## Ca3Ag3AsSb2 (P-62m)
PET-OMat-S (machine-learned potential) results
elastic stiffness constant C44: 30.36 GPa
VRH Poisson's ratio: 0.271
polycrystalline longitudinal elastic wave velocity v_l: 3.829 km/s
S-wave velocity of the polycrystalline material: 2.147 km/s
θ_D from the mean sound velocity: 245.5 K

## CoCuSn2 (P-3m1)
PET-OMat-S (machine-learned potential) results
elastic stiffness constant C44: 51.63 GPa
VRH Poisson's ratio: 0.336
polycrystalline longitudinal elastic wave velocity v_l: 4.157 km/s
S-wave velocity of the polycrystalline material: 2.065 km/s
θ_D from the mean sound velocity: 262.8 K

## CrTaC2 (P4/mmm)
MACE-MPA-0 (machine-learned potential) results
elastic stiffness constant C44: 127.5 GPa
VRH Poisson's ratio: 0.277
polycrystalline longitudinal elastic wave velocity v_l: 6.805 km/s
S-wave velocity of the polycrystalline material: 3.783 km/s
θ_D from the mean sound velocity: 582.0 K

## V5MnFe4 (P4/mmm)
SevenNet-0 (machine-learned potential) results
elastic stiffness constant C44: 25.80 GPa
VRH Poisson's ratio: 0.428
polycrystalline longitudinal elastic wave velocity v_l: 5.709 km/s
S-wave velocity of the polycrystalline material: 2.030 km/s
θ_D from the mean sound velocity: 300.7 K

## ordered Cs0.5Rb0.5CdP (P-3m1)
PET-MAD-S 1.6 (machine-learned potential) results
elastic stiffness constant C44: 14.98 GPa
VRH Poisson's ratio: 0.223
polycrystalline longitudinal elastic wave velocity v_l: 3.702 km/s
S-wave velocity of the polycrystalline material: 2.211 km/s
θ_D from the mean sound velocity: 231.4 K

## Cs2Rb2HgBi2 (R-3m)
PET-OMAD-S (machine-learned potential) results
elastic stiffness constant C44: 2.18 GPa
VRH Poisson's ratio: 0.308

## Ta3In (P4/mmm)
PET-OMat-S (machine-learned potential) results
elastic stiffness constant C44: 88.89 GPa
VRH Poisson's ratio: 0.338
polycrystalline longitudinal elastic wave velocity v_l: 3.939 km/s
S-wave velocity of the polycrystalline material: 1.950 km/s
θ_D from the mean sound velocity: 244.1 K

## Nb2RuSi2 (P4/mbm)
PET-MAD-S 1.6 (machine-learned potential) results
elastic stiffness constant C44: 102.7 GPa
VRH Poisson's ratio: 0.255
polycrystalline longitudinal elastic wave velocity v_l: 6.741 km/s
S-wave velocity of the polycrystalline material: 3.864 km/s
θ_D from the mean sound velocity: 518.8 K

## Pt3Cu4 (I4/mmm)
PET-OMat-S (machine-learned potential) results
elastic stiffness constant C44: 97.07 GPa
VRH Poisson's ratio: 0.352
polycrystalline longitudinal elastic wave velocity v_l: 4.203 km/s
S-wave velocity of the polycrystalline material: 2.010 km/s
θ_D from the mean sound velocity: 282.8 K

## TiTa6Nb2 (P-3m1)
MACE-MPA-0 (machine-learned potential) results
elastic stiffness constant C44: 28.01 GPa
VRH Poisson's ratio: 0.431
polycrystalline longitudinal elastic wave velocity v_l: 3.908 km/s
S-wave velocity of the polycrystalline material: 1.362 km/s
θ_D from the mean sound velocity: 175.4 K

## Ti2NbZn (I4/mmm)
PET-MAD-S 1.6 (machine-learned potential) results
elastic stiffness constant C44: 53.45 GPa
VRH Poisson's ratio: 0.341
polycrystalline longitudinal elastic wave velocity v_l: 5.117 km/s
S-wave velocity of the polycrystalline material: 2.512 km/s
θ_D from the mean sound velocity: 330.9 K

## ZrTiAg (I4mm)
EAM (force field) results
elastic stiffness constant C44: 54.70 GPa
VRH Poisson's ratio: 0.374
polycrystalline longitudinal elastic wave velocity v_l: 4.479 km/s
S-wave velocity of the polycrystalline material: 2.009 km/s
θ_D from the mean sound velocity: 250.3 K

## AuCu2Zn (F222)
PET-MAD-S 1.6 (machine-learned potential) results
elastic stiffness constant C44: 60.88 GPa
VRH Poisson's ratio: 0.343
polycrystalline longitudinal elastic wave velocity v_l: 3.943 km/s
S-wave velocity of the polycrystalline material: 1.930 km/s
θ_D from the mean sound velocity: 270.8 K

## Pt4Cu (R-3m)
MEAM (force field) results
elastic stiffness constant C44: 53.34 GPa
VRH Poisson's ratio: 0.385
polycrystalline longitudinal elastic wave velocity v_l: 4.105 km/s
S-wave velocity of the polycrystalline material: 1.776 km/s
θ_D from the mean sound velocity: 244.7 K

## Nb2WSi2 (P4/mbm)
MACE-MPA-0 (machine-learned potential) results
elastic stiffness constant C44: 151.4 GPa
VRH Poisson's ratio: 0.294
polycrystalline longitudinal elastic wave velocity v_l: 6.500 km/s
S-wave velocity of the polycrystalline material: 3.512 km/s
θ_D from the mean sound velocity: 471.5 K

## Mg4Pt3 (R-3m)
PET-OMAD-S (machine-learned potential) results
elastic stiffness constant C44: 35.90 GPa
VRH Poisson's ratio: 0.324
polycrystalline longitudinal elastic wave velocity v_l: 3.988 km/s
S-wave velocity of the polycrystalline material: 2.033 km/s
θ_D from the mean sound velocity: 262.5 K